Calculated properties

gas-phase dissociative electron attachment e⁻ + Hf(OMe)4(PMe3) → Hf(OMe)3(PMe3) + OCH3⁻ / B2GP-PLYP-D3(BJ)//ωB97X-D3(BJ) (remark: not checked against measurements) / thermodynamic energy threshold E_thr at 0 K: 3.61 eV
Si dangling bond with two Ge back bonds and one Si back bond near the interface between a HfO2/SiO2 stack and Si0.75Ge0.25(001) strained to the Si lattice constant, 0.6 Å into the Si0.75Ge0.25 from interface 4, the lower (001) face of Si0.75Ge0.25 against SiO2, total charge 0, reaction: Si• + HCl → Si-Cl + H / r2SCAN meta-GGA (remark: one path at one site in one model; not checked against measurements) / reaction energy from isolated reactants to isolated products: 1.37 eV
bare, unpassivated (100) TiN, surface Ti atom (bonded to 5 N, and to Si of the adsorbate; 0.1 Å below the adsorbate-free surface's top heavy atom; one of 2 alike) beside the adsorbed product of the step Si2Cl6 → SiCl3* + SiCl3* (SiCl3 = trichlorosilyl), coverage 0.86 per nm² / r²SCAN+rVV10 (remark: the product may have lower forms) / shortest Ti–N bond length: 2.09 Å / longest Ti–N bond length: 2.16 Å / Ti–Si(ads) bond length: 2.61 Å
(101) surface of α-cristobalite SiO2 with 4.9 Q³ silanols/nm², band of the torsion of OH bonded to Si (one mode per cell) at the reacting site before the step O-HfCl3* + MeOH → O-HfCl2(OMe)* + HCl (earlier: HfCl4 binds at O-H and loses Cl as HCl), 1.6 nm² cell / r²SCAN+rVV10 (remark: not checked against measurements) / per-cell infrared absorption intensity for light polarized normal to the surface: 3.5 km/mol
gallium nitride, Pd substitutional on Ga (Pd(Ga)), charge +1, spin 1, about C3v symmetry, nucleus: Ga with 4 N at 1.94 to 1.99 Å, 5.14 Å from the atom with the most spin / r²SCAN on HSE06 geometries / e²qQ/h for ⁶⁹Ga: 9.61 MHz / atomic spin population (Voronoi partitioning): -0.001 electrons
amorphous 2:1:2 indium-gallium-zinc oxide, O atom (bonded to 1 In, 1 Ga and 2 Zn; to 1 Ga and 2 Zn without the defect; 3.77 Å from the defect) at an O vacancy holding two H (charge +2; as one H on metal and a hydroxyl; the missing O was bonded to 1 In, 1 Ga and 1 Zn; nearest metals Ga at 1.7 Å, In at 2.3 Å, Zn at 2.4 Å, In at 3.3 Å and Zn at 3.4 Å) / r2SCAN meta-GGA (remark: such values missed their lab check; a learned potential made the glass) / ¹⁷O quadrupolar coupling constant C_Q: 1.53 MHz / quadrupolar asymmetry: 0.58
cubic yttrium oxide in Ia-3, Fe substitutional on Y (Fe(Y)), charge +1, spin 2, on the Y site with 6 O at a mean 2.28 Å, about Ci symmetry, nucleus: Y with 6 O at 2.22 to 2.39 Å, 3.43 Å from the atom with the most spin, mean of 2 alike / HSE06 hybrid DFT (remark: hardly checked against measurements for such a metal; the isotropic part lacks core polarization) / ⁸⁹Y principal hyperfine coupling constant (smallest in magnitude): -1.36 MHz / intermediate-magnitude principal component of A(⁸⁹Y): -1.51 MHz / largest-magnitude principal value of the ⁸⁹Y hyperfine tensor: -2.21 MHz
W in Im-3m, ordered alloy with Zn on 1 of 16 W sites, neutral W15Zn cell of symmetry Pm-3m, in tension along [100], other stresses relaxed / r2SCAN meta-GGA / elastic strain energy per atom under a tensile strain of 15%: 255.3 meV/atom / elastic strain energy per atom under a tensile strain of 16.2%: 283.6 meV/atom / elastic strain energy per atom under a tensile strain of 17.5%: 311.0 meV/atom
(111)-oriented bixbyite In2O3 with a bare surface, surface In atom (bonded to 5 O, and to F of the adsorbate; 0.8 Å below the adsorbate-free surface's top heavy atom; one of 2 alike) beside reacted XeF2 (split into FXe (on O) and F (on In)), coverage 0.56 per nm² / r²SCAN ΔSCF on r²SCAN+rVV10 geometries (remark: its lab check passed, but had no case like this; its calibration, in a metal, may not carry over; other products may be lower) / In 3d5/2 binding energy (referenced to the vacuum level of the adsorbate-free surface, calibrated to one measured line): 449.53 eV
bare Si(100), with buckled dimers (p(2×2)), one impact of a neutral 25 eV Kr atom, incident along the normal, aimed at a point 0.1 Å from the highest Si atom, on a line that passes 0.10 Å from Si at the top and 1.82 Å from Si 1.4 Å below the top, slab at 0 K, at the moment of the greatest force on the projectile / PBEsol on r²SCAN geometries (remark: not checked against measurements; one trajectory, not a mean) / E_pot relative to the resting slab plus the isolated projectile: 5.46 eV
ScI3(ads) on (Al,Sc)-terminated Al3Sc(111) with C2H5(ads) already present at 5.2 nm⁻², 1.16 nm² cell / rev-vdW-DF2 / length of the longest Sc-I bond within the adsorbed species: 2.72 Å
H2SO5 oxidation of the Ge–Ge linkage of GeH(GeH3)(OH)-GeH3 (a molecular model of germanium) in water, 3 further explicit waters, etchant at 1 mol/L, its parts already together, an alternative to the lowest path found, one-step oxidation / LC-ωPBE-D3(BJ)/SMD//B3LYP-D4 (remark: this method missed its lab check; ωB97M-V's barriers for Ge and SiGe are far above those from measured etch rates) / Gibbs free energy of activation ΔG‡ at 25 °C for the greatest climb from the reactants or any previously reached minimum: 133.3 kJ mol⁻¹
a-InGaZnO4 model prepared by cooling at 3 K/ps, O atom (bonded to 3 In and 1 Zn; 3.45 Å from the defect) at an O vacancy holding one H (charge +1; as H on metal; the missing O was bonded to 1 In, 1 Ga and 1 Zn; nearest metals Zn at 1.8 Å, In at 2.0 Å, Ga at 2.5 Å, Ga at 3.3 Å and In at 3.7 Å) / LAK on r²SCAN geometries (remark: such values missed their lab check; a learned potential made the glass) / ¹⁷O quadrupolar coupling constant C_Q: 2.15 MHz
interstitial O in the near-interface region of the Al2SiO5/GaN(0001) system, 4.6 Å into the amorphous Al2SiO5 from interface 2, the N face, (000-1), of GaN against Al2SiO5, bonded to 2 Al + 1 O at charge 0, bonded to 2 Al at charge -2 / r2SCAN meta-GGA (remark: one site in one model; includes a wider rearrangement of the stack; the defect moves or rebonds away from this site; its depth differs with its charge; the same calculation in HSE06 missed its lab check) / defect transition level (0/-2) above EV of GaN: 0.56 eV
N/H anion-site codoped P21/c monoclinic ZrO2 at 3.12% and 3.12% of anion sites respectively, stress-free, Zr32O60N2H2 cell / r2SCAN meta-GGA (remark: not checked against measurements) / relative energy (polar Pca2_1 phase = 0): -61.6 meV per formula unit
a regular Hf-O bond near the interface of HfO2 on Ge(001), 1.8 Å into the amorphous HfO2 from interface 1, the upper (001) face of Ge against HfO2, total charge 0, reaction: Hf-O + H2 → Hf-H + H-O / r²SCAN+rVV10 (remark: one path at one site in one model; an end point may not be fully relaxed; not checked against measurements) / IS energy referenced to the separated reactants, neutral site and gas-phase H2: 0.15 eV / FS energy referenced to the separated reactants, neutral site and gas-phase H2: 1.17 eV
a-In-Sn-Zn-O (In:Sn:Zn = 4:1:1) containing an H_i defect, mean over samples, Fermi level at the conduction band minimum, against ½H2 / HISS (remark: a learned potential made the glass; not checked against measurements) / formation energy of the energetically most favourable site, charge +1: -1.32 eV / energy of formation at the most favourable site (charge -1, only the hydride included at -1): 0.65 eV
reaction 1/2 [RuCl2(CO)3]2(g) + Zn(C2H5)2(g) → Ru(s) + ZnCl2(g) + C2H4(g) + C2H6(g) + 3 CO(g) / r²SCAN+rVV10//rev-vdW-DF2 (remark: this method missed its lab check, putting depositions too far uphill) / ΔEel for the reaction: 1.95 eV / reaction Gibbs energy at 200 °C with all gaseous species at partial pressures of 1 bar: -1.32 eV / reaction Gibbs energy at 300 °C with all gaseous species at partial pressures of 1 bar: -1.95 eV / reaction Gibbs energy at 400 °C with all gaseous species at partial pressures of 1 bar: -2.56 eV
gas-phase oxidative addition NbCp(CO)3 + CH3CH2I → Nb(C2H5)CpI(CO)3 / ωB97X-D3(BJ) / first reactant's Hirshfeld charge on niobium: 0.40 e / d(C–I) of the reacting bond in the second reactant: 2.13 Å / Mayer bond index for the C-I bond that reacts in the second reactant: 1.03 / Hirshfeld charge of the reacting C atom in the second reactant: -0.08 e
orthorhombic (Pca2_1) HfO2(001) ferroelectric capacitor with W(110) electrodes at zero bias, 8 cation planes thick, bcc W strained to fit the film, abrupt single-domain model, polarization counted from cubic fluorite, with 1/2 H added for each outermost cation at its top interface, polarized away from the top interface / r²SCAN+rVV10 (remark: not checked against measurements) / internal electric field along the film normal (positive along the polarization): 1.8 MV/cm
amorphous 1:3:2 indium-gallium-zinc oxide, In atom (bonded to 5 O at 2.04 to 2.24 Å), defect-free, quenched sample 8 / r2SCAN meta-GGA (remark: such values missed their lab check, which had only other elements; a learned potential made the glass) / ¹¹⁵In quadrupolar coupling constant C_Q: 256 MHz / quadrupolar asymmetry: 0.79
CH3C(C)C(C)CH3 adsorbed on Ru/Si-terminated CsCl-type RuSi(110) precovered with 14.4 Si per nm², 0.97 nm² cell / r²SCAN+rVV10//rev-vdW-DF2 (remark: the same calculation in rev-vdW-DF2 missed its lab check on clean surfaces; the surface itself rearranges; the layer rearranges into a higher form than its reference, and a lower one may exist) / formation energy (reference species: CH4(g), H2(g)): 6.57 eV / adsorption energy difference from the bare surface (positive if weaker): -0.29 eV
fluorinated (-111) surface of monoclinic HfO2 with 18.3 F atoms per nm², surface O atom (bonded to 3 Hf; 4.7 Å below the adsorbate-free surface's top heavy atom; one of 2 alike) beside intact adsorbed TaCl5, coverage 0.76 per nm² / PBEsol ΔSCF on r²SCAN+rVV10 geometries (remark: its lab check passed, but had no case like this; the surface is metastable, as it has a lower form; partly dissociated, with a bond stretched by over 18%; a bond of the surface opens) / O 1s binding energy (referenced to the vacuum level of the adsorbate-free surface, calibrated to one measured line): 537.39 eV / XPS chemical shift of O 1s from the substrate component: -0.44 eV
sapphire (alumina), Ga substitutional on Al adjacent to a Si substitutional on Al (Ga(Al)–Si(Al)), charge -1 / r2SCAN meta-GGA / mean Bader charge on 3 O atoms at 4.6 Å from the defect centre: -1.67 e